Within HSE06, Zn substituting for In in delafossite AgInO2 (R-3m) (1 in 7) is found to have a calculated HOMO-LUMO gap of 0.000 eV and a highest spin magnetic moment among all atomic sites of 0.097 μB.
Si substituting for Ga (site 2 of 2) in CdGa4O7 (C2/c) (1 in 8) was studied in HSE06, where its calculated widest gap in the density of states around EF equals 3.569 eV and its calculated HOMO-LUMO gap equals 0.000 eV.
Within LDA, Sr2MgS3 (P-3m1) is found to have a calculated minimum vertical band gap of 2.936 eV.
Within PBEsol+SOC, Bi2BrEuO4 (P4/mmm) is found to have a density of states within about 0.4 eV of the Fermi energy of 0.617 states/eV per atom, a highest spin magnetic moment among all atomic sites of 5.959 μB and a magnitude of the largest atomic orbital magnetic moment of 0.908 μB.
A S-on-Br substitution in a sheet of Br6CdMn2 (site fraction 1/24) was studied in r2SCAN, where its EA equals 6.0 eV.
Within HSE06, MgAgP (F-43m) is found to have a calculated widest gap in the density of states around EF of 0.808 eV and a calculated HOMO-LUMO gap of 0.808 eV.
Within rMS-RPBEl, a (11-20) slab of CaNiSi2 (P6_3/mmc) (9.6 Å thick film) is found to have a density of states within about 0.2 eV of the Fermi energy of 0.406 states/eV per atom.
Within r2SCAN+rVV10, AgIn8 (I4/mmm) is found to have a density of states within about 0.2 eV of the Fermi energy of 0.420 states/eV per atom.
Within r2SCAN+SOC, a (11-20) slab of La2PTe (R3m) (17.0 Å thick film) is found to have a work function Φ of 2.8 eV.
Within SOGGA, MgSbZr (P4/nmm) is found to have a volume per atom of 23 Å3/atom.
Within GAM, a P-on-Sb substitution (6-fold site) in Pd6Sb4Y (P-6m2) (site fraction 1/12) is found to have a density of states within about 0.4 eV of the Fermi energy of 0.473 states/eV per atom.
Within HSE06, the (101) surface of La4Sc (I4/mmm) (7.2 Å film) is found to have a work function Φ of 2.8 eV.
Within HSEsol, a slab cut parallel to the (100) plane of Au3Pd8 (slab thickness ca. 8 Å, Miller indices {510} in the underlying cubic lattice, Pt substitution at the outermost Pd positions) is found to have a work function Φ of 5.3 eV.
Ba2O6SrU (R-3) was studied in PBEsol, where its a-axis lattice constant equals 6.290 angstrom and its lattice parameter c equals 14.92 angstrom.
Within PBEsol, the (100) surface of AgCd2AlSe4 (I-42m) (6.0 Å film) is found to have an ionization potential (IP) of 5.8 eV.
Within HSE06, a Te-on-As substitution in Al6AsP5 (C222) (site fraction 1/6) is found to have a calculated widest gap in the density of states around EF of 2.035 eV and a calculated HOMO-LUMO gap of 0.000 eV.
La substituting for Zr in ZrWMo2S8 (P3m1) (1 in 4) was studied in HISS, where its density of states within about 0.4 eV of the Fermi energy equals 0.084 states/eV per atom.
Within SCAN+rVV10, a neutral vacant S site (next to 1 Mg and 3 Zn) in CdMgS8Zn6 (P-42m) (32-atom host supercell, chemical potentials taken from the elemental phases) (remark: doubtful: it includes the strain energy of another functional's geometry) is found to have a defect formation enthalpy ΔHf of 4.3 eV.
Within r2SCAN, La2ZnGa2 (C2/m) is found to have a shortest interatomic distance of 2.620 angstrom.
Within r2SCAN, Al2GaP3 (C2/m) is found to have a volume per atom of 16 Å3/atom.
Ge2NbTaY (F222) was studied in LDA (remark: doubtful: it includes the strain energy of another functional's geometry), where its mixing energy relative to YTa2Ge2 and YNb2Ge2 in the I4/mmm structure equals 0.808 meV per atom.
Cu4C4N4SeS3 (Cm) was studied in r2SCAN, where its enthalpy of formation equals 0.1 eV atom⁻¹.
GeCr2VS6 (R3) was studied in MACE-MPA-0 (machine-learned potential), where its Hill shear modulus equals 39.67 GPa, its Young's modulus (Voigt–Reuss–Hill average) equals 100.3 GPa, its elastic stiffness c11 equals 126.5 GPa, its elastic stiffness c12 equals 46.54 GPa, its elastic stiffness c13 equals 48.41 GPa and its elastic stiffness c33 equals 102.3 GPa.
Within PBEsol, a neutral vacant vanadium site (site 1 of 4) in PtV15 (Pm-3m) (32-site supercell) is found to have a density of states within about 0.4 eV of the Fermi energy of 1.259 states/eV per atom.
The (010) surface of InGaAl3Sb5 (Cm) (6.6 Å film) was studied in PBEsol, where its ionization potential (IP) equals 4.9 eV.
Within PBEsol, Te substituting for Bi in Ba2BiTaO6 (R-3) (1 in 4) is found to have a ΔE_sub of 2.1 eV.
In substituting for Tl in BaTl2S2 (R-3m) (1 in 14) was studied in B1WC, where its calculated widest gap in the density of states around EF equals 2.196 eV and its calculated HOMO-LUMO gap equals 2.196 eV.
Within vdW-DF3-opt2, C11b PdTi2 is found to have a density of states within about 0.4 eV of the Fermi energy of 0.791 states/eV per atom.
The (110) surface of Ti3Mo (Imma) (6.8 Å film) was studied in r2SCAN, where its density of states within about 0.2 eV of the Fermi energy equals 1.472 states/eV per atom.
Pt substituting for Co in Zr5CoPb3 (P63/mcm) (1 in 4) was studied in PET-OMat-S (machine-learned potential), where its ΔE_sub equals -1.1 eV.
Within r2SCAN, As2Ga3Sb (P31m) is found to have a volume per atom of 25 Å3/atom.
Within r2SCANh, a neutral Ba-on-Sr antisite in BaSrTe2 (R3m) (28-atom cell) is found to have a calculated widest gap in the density of states around EF of 2.602 eV and a calculated HOMO-LUMO gap of 2.602 eV.